Rh2B (space group Pnma, #62), r2SCAN-optimized geometry with lattice parameters b < a < c by HSE -> product of bulk resistivity and electron mean free path for current along a, with constant mean free path 12.5 ×10⁻¹⁶ Ω m², ρ₀λ product along b (constant mean free path approximation) 10.8 ×10⁻¹⁶ Ω m², product of bulk resistivity and electron mean free path for current along c, with constant mean free path 18.4 ×10⁻¹⁶ Ω m², ρ0λ from the directionally averaged conductivity in the constant-mean-free-path approximation 13.2 ×10⁻¹⁶ Ω m²
BaPtSi (space group P213, #198), r2SCAN-relaxed structure by GGA-PBEsol -> ρ₀λ product (constant mean free path approximation) 43.3 ×10⁻¹⁶ Ω m²